Calculated properties

Compound  Symmetry  Theory  Average DOS within approximately ±0.4 eV of the Fermi level [states/eV per atom]
Hf2S  P-3m1  r2SCAN+SOC  0.274